Calculated properties

formula  symmetry  case  method  remark  result
BaPtAl2  #160  (11-20) facet, 10.9 Å film  optB88-vdW  doubtful  density of states within about 0.2 eV of the Fermi level 0.567 states/eV per atom
Sc4NS  #12  (010) facet, 6.7 Å film  r2SCAN  -  density of states within about 0.2 eV of the Fermi level 0.934 states/eV per atom
NbPt  -  (100) thin film, about 9 Å thick, with Ta for the outermost Nb  HSE06  -  density of states within about 0.2 eV of the Fermi level 0.738 states/eV per atom
HgSn3SbP  #11  (010) facet, 6.0 Å film  r2SCAN  -  density of states within about 0.2 eV of the Fermi level 0.227 states/eV per atom
Y4AgZn  P4/mmm  (110) surface, 12.5 Å film  r2SCAN  -  density of states within about 0.2 eV of the Fermi level 1.270 states/eV per atom
Sc3SeS2  #71  (001) facet, 5.6 Å film  HSE06  -  density of states within about 0.2 eV of the Fermi level 0.628 states/eV per atom
Ca5LaN4  #12  -  OFR2  -  density of states within about 0.2 eV of the Fermi level 0.245 states/eV per atom
ScHf5C6  C2/m  (010) surface, 14.7 Å film  optB88-vdW  -  density of states within about 0.2 eV of the Fermi level 0.323 states/eV per atom
Ca2GaSi  #38  (010) facet, 4.4 Å film  r2SCAN  -  density of states within about 0.2 eV of the Fermi level 0.693 states/eV per atom
Sc4PtNi3  R-3m  -  HSE06  -  density of states within about 0.2 eV of the Fermi level 0.526 states/eV per atom
Fe3GaAl2  #123  -  PBEsol  -  density of states within about 0.2 eV of the Fermi level 1.085 states/eV per atom; spin polarisation near the Fermi level -71.76 %; shear modulus (Hill average) 104.3 GPa; Young's modulus (Hill average) 265.0 GPa; elastic constant C11 271.9 GPa; elastic constant C12 150.8 GPa
Mg3Pd2In  #123  (110) facet, 8.7 Å film  HSE06  -  density of states within about 0.2 eV of the Fermi level 0.362 states/eV per atom